formula & space group & method & result \\
\hline
Zr3S & I-4 & r2SCAN & resistivity times mean free path along worst axis 36.1 ×10⁻¹⁶ Ω m² \\
LaYIn$_2$ & Pmmm, #47 & r2SCAN & resistivity times mean free path along worst axis 37.7 ×10⁻¹⁶ Ω m² \\
Ag$_6$Al & R$\bar{3}$, #148 & r2SCAN & resistivity times mean free path along worst axis 11.0 ×10⁻¹⁶ Ω m² \\
Mg$_5$AuIn & P4/mmm, #123 & r2SCAN & resistivity times mean free path along worst axis 18.0 ×10⁻¹⁶ Ω m² \\
Rh$_5$CuIn$_6$ & P2/m, #10 & r2SCAN & resistivity times mean free path along worst axis 21.5 ×10⁻¹⁶ Ω m² \\
FeIr$_5$ & P4/mmm, #123 & r2SCAN & resistivity times mean free path along worst axis 11.4 ×10⁻¹⁶ Ω m² \\
Pt$_8$InGa$_2$ & C2/m, #12 & r2SCAN & resistivity times mean free path along worst axis 19.4 ×10⁻¹⁶ Ω m² \\
Fe$_4$NiPt & Pmmm, #47 & r2SCAN & resistivity times mean free path along worst axis 12.0 ×10⁻¹⁶ Ω m²; spin polarisation of current 65 % \\
Ti$_{11}$Rh$_4$Zn$_9$ & Cmmm, #65 & r2SCAN & resistivity times mean free path along worst axis 58.3 ×10⁻¹⁶ Ω m²; spin polarisation of current 0.0 % \\
MnNi$_6$Pt$_{12}$ & R$\bar{3}$, #148 & r2SCAN & resistivity times mean free path along worst axis 15.6 ×10⁻¹⁶ Ω m²; spin polarisation of current 51 % \\
La$_2$CoNi$_3$Sb$_4$ & P$\bar{4}$m2, #115 & r2SCAN & resistivity times mean free path along worst axis 59.4 ×10⁻¹⁶ Ω m² \\
Mn$_{12}$Rh$_4$N & P2/m, #10 & r2SCAN & resistivity times mean free path along worst axis 23.4 ×10⁻¹⁶ Ω m²; spin polarisation of current 9 % \\
YGa$_2$ & I4$_1$/amd, #141 & r2SCAN & resistivity times mean free path along worst axis 15.0 ×10⁻¹⁶ Ω m² \\
Cu2Mn3TiS8 & R-3m & r2SCAN & resistivity times mean free path along worst axis 45.5 ×10⁻¹⁶ Ω m²; spin polarisation of current 100 % \\
Sc2MgN & Cmcm & r2SCAN & resistivity times mean free path along worst axis 58.5 ×10⁻¹⁶ Ω m²; spin polarisation of current 2 % \\
BaSr2Ca2 & P4/mbm & r2SCAN & resistivity times mean free path along worst axis 74.1 ×10⁻¹⁶ Ω m²; spin polarisation of current -2 % \\
YHfGe4 & Amm2 & r2SCAN & resistivity times mean free path along worst axis 55.8 ×10⁻¹⁶ Ω m² \\
MgIrCl$_6$ & C2, #5 & r²SCAN+rVV10 & resistivity times mean free path along worst axis 84.8 ×10⁻¹⁶ Ω m²; spin polarisation of current -100 % \\
Mg6PtAu5 & Immm & r2SCAN & resistivity times mean free path along worst axis 10.8 ×10⁻¹⁶ Ω m² \\
Ta$_4$BC$_2$ & Cmcm, #63 & r2SCAN & resistivity times mean free path along worst axis 24.0 ×10⁻¹⁶ Ω m² \\
Ba$_2$TaO$_4$ & I4/mmm, #139 & r2SCAN & resistivity times mean free path along worst axis 35.1 ×10⁻¹⁶ Ω m² \\
Mg$_4$AgZn & I422, #97 & r2SCAN & resistivity times mean free path along worst axis 14.3 ×10⁻¹⁶ Ω m² \\
Y6C2TeSe3 & C2/m & r2SCAN & resistivity times mean free path along worst axis 44.5 ×10⁻¹⁶ Ω m² \\
CeU$_2$O$_6$ & Immm, #71 & r²SCAN+U & resistivity times mean free path along worst axis 226 ×10⁻¹⁶ Ω m²; spin polarisation of current 100 % \\